Calculated properties

When a surface Hf atom (bonded to 6 O, and to N of the adsorbate; 1.8 Å below the adsorbate-free surface's top heavy atom) beside intact adsorbed BuNH2 on surface-hydroxylated m-HfO2(-111) (2.3 OH_t and 2.3 OH_br per nm²) (at a coverage of 0.76/nm²) is calculated with HSE06 ΔSCF on r2SCAN+rVV10 geometries (remark: its lab check passed, but had no case like this; its calibration, in a metal, may not carry over; less sure for a transition metal in a compound), the core-level Hf 4f7/2 binding energy (from the vacuum level of the adsorbate-free surface, calibrated to one measured line) is 21.39 eV.